{"formula": "CH₃CH₂I* → C₂H₅* + I* step on the (0001) facet of Ru precovered with 1.3 DMPD per nm²", "case": "1.59 nm² cell, dmpd: 2,4-dimethylpentadienyl", "xc": "r2SCAN+rVV10//rev-vdW-DF2", "remark": "the same calculation in rev-vdW-DF2 missed its lab check on clean surfaces' barriers; any barrier to entering the layer is left out; further bonds break past the saddle", "apparent activation energy relative to the gas-phase reactant [eV]": -1.24}
{"formula": "HCl* → Cl* + H* on RhAl(110) (Al/Rh-terminated) with 8.9 O/nm² preadsorbed", "case": "in-plane cell area 1.01 nm²", "xc": "optB88-vdW//rev-vdW-DF2", "remark": "the same calculation in rev-vdW-DF2 missed its lab check on clean surfaces' barriers; the saddle has no imaginary mode on a rigid slab; the surface itself rearranges; may include a further rebuilding of the surface; any barrier to entering the layer is left out", "apparent activation energy relative to the gas-phase reactant [eV]": -0.40}
{"formula": "CH₃OH(ads) → CH₂OH(ads) + H(ads) on Rh(111) at a F precoverage of 11.9 nm⁻²", "case": "in-plane cell area 1.01 nm²", "xc": "RPBE//rev-vdW-DF2", "remark": "the barrier may be too high, as the path starts above the reactants' lowest state; any barrier to entering the layer is left out; only an estimate, as no saddle converged", "apparent activation energy relative to the gas-phase reactant [eV]": 1.48}
{"formula": "splitting of surface-bound SiHCl₃ into adsorbed SiHCl₂ and one chlorine adatom on the silicon-terminated (112) face of tetragonal MoSi₂ precovered with 14.5 fluorine atoms per square nanometer", "case": "in-plane cell area 1.24 nm²", "xc": "RPBE//rev-vdW-DF2", "remark": "the layer has a lower arrangement that the search missed; the surface itself rearranges; the layer rearranges into a higher form than its reference, and a lower one may exist; may include a further rebuilding of the surface", "apparent activation energy relative to the gas-phase reactant [eV]": 4.49, "coverage-induced shift of the transition-state energy from its clean-surface value, both relative to the gas phase [eV]": 3.45}
{"formula": "reaction Mo(CH2CHCH2)Cp(CO)2* → MoCp(CO)2* + CH2CHCH2* on Mo(110) precovered with 11.4 O per nm²", "case": "in-plane cell area 1.75 nm²", "xc": "optB88-vdW//rev-vdW-DF2", "remark": "the same calculation in rev-vdW-DF2 missed its lab check on clean surfaces' barriers; the layer has a lower arrangement that the search missed; the layer rearranges into a higher form than its reference, and a lower one may exist", "apparent activation energy relative to the gas-phase reactant [eV]": -1.10}
{"formula": "reaction Si2H6* → 2 SiH3* on Si-terminated PtSi(011) (axes b < a < c) precovered with 17.7 Pt per nm²", "case": "in-plane cell area 1.58 nm²", "xc": "optB88-vdW//rev-vdW-DF2", "remark": "the same calculation in rev-vdW-DF2 missed its lab check on clean surfaces' barriers; only an estimate, as no saddle converged; a reactant or product has no intact minimum", "apparent activation energy relative to the gas-phase reactant [eV]": -0.26}
{"formula": "surface reaction HCOOH* → HCO* + OH* on the (111) facet of Ir precovered with 1.9 acac nm⁻²", "case": "1.61 nm² cell, acac: acetylacetonate", "xc": "rev-vdW-DF2", "remark": "this method missed its lab check on clean surfaces' barriers; any barrier to entering the layer is left out", "apparent activation energy relative to the gas-phase reactant [eV]": -0.46}
{"formula": "surface reaction Mo(C₆H₆)₂(ads) → Mo(C₆H₆)(ads) + C₆H₆(ads) on Mo/N-terminated β-Mo₂N(001)", "xc": "RPBE//rev-vdW-DF2", "remark": "the path may rise further; a lower path, on which other bonds change too, may exist; only an estimate, as no saddle converged", "apparent activation energy relative to the gas-phase reactant [eV]": 1.55}